Calculated properties

- Cu2S4TiZn (Pma2, #28): r2SCAN meta-GGA E_form -0.90 eV atom⁻¹